Formula & Space group & Case & Functional & Result & lab value \\
\hline
PdGeAs2 & Cc & - & r2SCAN+rVV10 & density 7.14 g/cm³; energy above competing phases 35 meV/atom; cohesive energy 3.89 eV/atom; states at Fermi level 0.19 per eV per atom & - \\
NbCo2 & I4/mmm & double counting: fixed, bands: r2scan, kelvin: 600 & r2SCAN+DMFT at 600 K with a fixed double counting, paramagnetic & paramagnet's gap by DMFT 0.0 eV; paramagnet's largest lasting local moment along one axis by DMFT 0.64 μB; largest instantaneous local moment along one axis by DMFT 1.72 μB & NbCo2 (MgCu2 type, Fd-3m): band gap = 0 eV (a metal, no gap) \\
Ca2Si & Pbcm & - & r²SCAN & volume 29.9 Å³/atom & - \\
Pt3GeSe5 & P21/m & - & r2SCAN+rVV10 & density 9.44 g/cm³; energy above competing phases 124 meV/atom; cohesive energy 4.37 eV/atom; states at Fermi level 0.31 per eV per atom & - \\